First-principles data

1. Ba2CoF6 (Cmce, orthorhombic): r2SCAN+U highest phonon frequency ω_max 464 cm-1, highest LO phonon frequency at Γ 460 cm-1, phonon band center 209 cm-1, Debye temperature θ_D from the average phonon frequency 401 K, width of the widest forbidden frequency range between phonon bands 0 cm-1, vibrational energy at 0 K 38.9 meV/atom
2. hexagonal close-packed nickel: r²SCAN highest phonon frequency ω_max 287 cm-1, phonon band center 193 cm-1, Debye temperature θ_D from the average phonon frequency 371 K, width of the widest forbidden frequency range between phonon bands 0 cm-1, vibrational energy at 0 K 36.0 meV/atom, specific heat capacity at constant volume c_V (T = 298 K) 0.394 kJ/(kg K) [experimental value: Ni (Fm-3m): Debye temperature = 450 K (low-temperature value)]
3. CrF6MnNa (P321, trigonal): r2SCAN+U highest phonon frequency ω_max 601 cm-1, highest LO phonon frequency at Γ 601 cm-1, phonon band center 281 cm-1, Debye temperature θ_D from the average phonon frequency 540 K, width of the widest forbidden frequency range between phonon bands 30 cm-1, vibrational energy at 0 K 52.3 meV/atom
4. c-trizirconium tetranitride: r²SCAN highest phonon frequency ω_max 688 cm-1, phonon band center 372 cm-1, Debye temperature θ_D from the average phonon frequency 713 K, width of the widest forbidden frequency range between phonon bands 16 cm-1, vibrational energy at 0 K 69.1 meV/atom, specific heat capacity at constant volume c_V (T = 298 K) 0.399 kJ/(kg K)
5. B12C2Mg (C2/c, monoclinic): r²SCAN highest phonon frequency ω_max 1113 cm-1, phonon band center 714 cm-1, Debye temperature θ_D from the average phonon frequency 1370 K, width of the widest forbidden frequency range between phonon bands 23 cm-1, vibrational energy at 0 K 132.8 meV/atom, specific heat capacity at constant volume c_V (T = 298 K) 0.904 kJ/(kg K)
6. LiLa2TaO6 (P21/c): r²SCAN highest phonon frequency ω_max 740 cm-1, phonon band center 312 cm-1, Debye temperature θ_D from the average phonon frequency 598 K, width of the widest forbidden frequency range between phonon bands 77 cm-1, vibrational energy at 0 K 58.0 meV/atom, specific heat capacity at constant volume c_V (T = 298 K) 0.358 kJ/(kg K)
7. AgN2P (I-42d, tetragonal): r²SCAN highest phonon frequency ω_max 1131 cm-1, highest LO phonon frequency at Γ 1131 cm-1, phonon band center 471 cm-1, Debye temperature θ_D from the average phonon frequency 904 K, width of the widest forbidden frequency range between phonon bands 215 cm-1, vibrational energy at 0 K 87.6 meV/atom
8. Mg5Pd10Si16 (F-43m, cubic): r²SCAN (remark: may be too low, without LO-TO splitting) highest phonon frequency ω_max 490 cm-1
9. Cl2H8N4Zn (C2/m, monoclinic): r2SCAN+rVV10 highest phonon frequency ω_max 3464 cm-1, highest LO phonon frequency at Γ 3464 cm-1, phonon band center 1162 cm-1, Debye temperature θ_D from the average phonon frequency 2229 K, width of the widest forbidden frequency range between phonon bands 1687 cm-1, vibrational energy at 0 K 216.1 meV/atom
10. AsInTeZn (R3m, rhombohedral): r2SCAN+rVV10 highest phonon frequency ω_max 243 cm-1, highest LO phonon frequency at Γ 243 cm-1, phonon band center 138 cm-1, Debye temperature θ_D from the average phonon frequency 264 K, width of the widest forbidden frequency range between phonon bands 18 cm-1, vibrational energy at 0 K 25.6 meV/atom
11. CsAs4O6I (P6/mmm): r2SCAN+rVV10 highest phonon frequency ω_max 780 cm-1, phonon band center 306 cm-1, Debye temperature θ_D from the average phonon frequency 587 K, width of the widest forbidden frequency range between phonon bands 193 cm-1, vibrational energy at 0 K 56.9 meV/atom, specific heat capacity at constant volume c_V (T = 298 K) 0.365 kJ/(kg K)
12. GdGeKS4 (P21, monoclinic): r2SCAN+rVV10 highest phonon frequency ω_max 445 cm-1, highest LO phonon frequency at Γ 443 cm-1, phonon band center 194 cm-1, Debye temperature θ_D from the average phonon frequency 372 K, width of the widest forbidden frequency range between phonon bands 90 cm-1, vibrational energy at 0 K 36.0 meV/atom
13. monoclinic Y4Al2O9: r²SCAN highest phonon frequency ω_max 926 cm-1, highest LO phonon frequency at Γ 926 cm-1, phonon band center 378 cm-1, Debye temperature θ_D from the average phonon frequency 724 K, width of the widest forbidden frequency range between phonon bands 116 cm-1, vibrational energy at 0 K 70.2 meV/atom
14. KBiS2 (R-3m): r2SCAN+rVV10 highest phonon frequency ω_max 277 cm-1, highest LO phonon frequency at Γ 277 cm-1, phonon band center 145 cm-1, Debye temperature θ_D from the average phonon frequency 277 K, width of the widest forbidden frequency range between phonon bands 0 cm-1, vibrational energy at 0 K 26.9 meV/atom
15. Ca2MnO6Sb (P-1, triclinic): r2SCAN+U highest phonon frequency ω_max 742 cm-1, highest LO phonon frequency at Γ 735 cm-1, phonon band center 348 cm-1, Debye temperature θ_D from the average phonon frequency 667 K, width of the widest forbidden frequency range between phonon bands 16 cm-1, vibrational energy at 0 K 64.7 meV/atom
16. CdSe (cadmium(II) selenide) (P63mc, hexagonal): r2SCAN+rVV10 highest phonon frequency ω_max 206 cm-1, highest LO phonon frequency at Γ 206 cm-1, phonon band center 123 cm-1, Debye temperature θ_D from the average phonon frequency 237 K, width of the widest forbidden frequency range between phonon bands 28 cm-1, vibrational energy at 0 K 22.9 meV/atom [experimental value: CdSe (hexagonal, P63mc): zone-centre LO phonon = 210 cm⁻¹ (298 K); CdSe (wurtzite, P63mc): Debye temperature = 230 K (80 K)]
17. AsBa2LaO6 (Fm-3m, cubic): r²SCAN highest phonon frequency ω_max 737 cm-1, phonon band center 298 cm-1, Debye temperature θ_D from the average phonon frequency 571 K, width of the widest forbidden frequency range between phonon bands 83 cm-1, vibrational energy at 0 K 55.4 meV/atom, specific heat capacity at constant volume c_V (T = 298 K) 0.348 kJ/(kg K)
18. Fe3GeZr2 (P63/mmc, hexagonal): r²SCAN highest phonon frequency ω_max 311 cm-1, phonon band center 192 cm-1, Debye temperature θ_D from the average phonon frequency 367 K, width of the widest forbidden frequency range between phonon bands 0 cm-1, vibrational energy at 0 K 35.6 meV/atom, specific heat capacity at constant volume c_V (T = 298 K) 0.328 kJ/(kg K)
19. CoF6Pt (R-3, rhombohedral): r2SCAN+U highest phonon frequency ω_max 635 cm-1, highest LO phonon frequency at Γ 625 cm-1, phonon band center 304 cm-1, Debye temperature θ_D from the average phonon frequency 584 K, width of the widest forbidden frequency range between phonon bands 170 cm-1, vibrational energy at 0 K 56.6 meV/atom
20. B1 rubidium bromide: r2SCAN+rVV10 highest phonon frequency ω_max 130 cm-1, highest LO phonon frequency at Γ 130 cm-1, phonon band center 74 cm-1, Debye temperature θ_D from the average phonon frequency 142 K, width of the widest forbidden frequency range between phonon bands 0 cm-1, vibrational energy at 0 K 13.7 meV/atom [experimental value: zone-centre LO phonon = 129 cm⁻¹, Debye temperature = 135 K (NaCl structure, 298 K, from Debye-Waller factors, X-ray/neutron diffraction or Mossbauer)]
21. SrCu2S2 (Pnma): r²SCAN highest phonon frequency ω_max 323 cm-1, phonon band center 161 cm-1, Debye temperature θ_D from the average phonon frequency 310 K, width of the widest forbidden frequency range between phonon bands 0 cm-1, vibrational energy at 0 K 30.0 meV/atom, specific heat capacity at constant volume c_V (T = 298 K) 0.421 kJ/(kg K)
22. CaGe2O6Zn (C2/c, monoclinic): r²SCAN highest phonon frequency ω_max 892 cm-1, highest LO phonon frequency at Γ 892 cm-1, phonon band center 381 cm-1, Debye temperature θ_D from the average phonon frequency 731 K, width of the widest forbidden frequency range between phonon bands 182 cm-1, vibrational energy at 0 K 70.9 meV/atom
23. C6H10S (C2/c): r2SCAN+rVV10 highest phonon frequency ω_max 3206 cm-1, phonon band center 1235 cm-1, Debye temperature θ_D from the average phonon frequency 2369 K, width of the widest forbidden frequency range between phonon bands 1333 cm-1, vibrational energy at 0 K 229.6 meV/atom, specific heat capacity at constant volume c_V (T = 298 K) 1.33 kJ/(kg K)
24. chalcopyrite silver aluminum ditelluride: r2SCAN+rVV10 highest phonon frequency ω_max 336 cm-1, highest LO phonon frequency at Γ 332 cm-1, phonon band center 145 cm-1, Debye temperature θ_D from the average phonon frequency 277 K, width of the widest forbidden frequency range between phonon bands 137 cm-1, vibrational energy at 0 K 26.9 meV/atom
25. rutile molybdenum(IV) oxide: r2SCAN+U (remark: may be too low, without LO-TO splitting) highest phonon frequency ω_max 617 cm-1
26. Sb8S9 (R-3m): r2SCAN+rVV10 (remark: has imaginary modes; may be too low, without LO-TO splitting) highest phonon frequency ω_max 283 cm-1
27. sodalite-type As3Be3ClLi4O12: r²SCAN highest phonon frequency ω_max 948 cm-1, highest LO phonon frequency at Γ 948 cm-1, phonon band center 467 cm-1, Debye temperature θ_D from the average phonon frequency 896 K, width of the widest forbidden frequency range between phonon bands 121 cm-1, vibrational energy at 0 K 86.9 meV/atom
28. AsAuCa (P63/mmc, hexagonal): r²SCAN (remark: may be too low, without LO-TO splitting) highest phonon frequency ω_max 228 cm-1
29. HoPtSb (F-43m): r²SCAN highest phonon frequency ω_max 175 cm-1, highest LO phonon frequency at Γ 153 cm-1, phonon band center 117 cm-1, Debye temperature θ_D from the average phonon frequency 225 K, width of the widest forbidden frequency range between phonon bands 0 cm-1, vibrational energy at 0 K 21.8 meV/atom
30. vacancy-ordered double perovskite cesium hexaiodohafnate: r2SCAN+rVV10 highest phonon frequency ω_max 174 cm-1, highest LO phonon frequency at Γ 172 cm-1, phonon band center 71 cm-1, Debye temperature θ_D from the average phonon frequency 136 K, width of the widest forbidden frequency range between phonon bands 25 cm-1, vibrational energy at 0 K 13.2 meV/atom
31. B20 chromium monosilicide: r²SCAN highest phonon frequency ω_max 459 cm-1, phonon band center 278 cm-1, Debye temperature θ_D from the average phonon frequency 532 K, width of the widest forbidden frequency range between phonon bands 51 cm-1, vibrational energy at 0 K 51.6 meV/atom, specific heat capacity at constant volume c_V (T = 298 K) 0.532 kJ/(kg K)
32. Ba3In2MoO9 (Immm, orthorhombic): r²SCAN highest phonon frequency ω_max 800 cm-1, phonon band center 283 cm-1, Debye temperature θ_D from the average phonon frequency 543 K, width of the widest forbidden frequency range between phonon bands 46 cm-1, vibrational energy at 0 K 52.7 meV/atom, specific heat capacity at constant volume c_V (T = 298 K) 0.352 kJ/(kg K)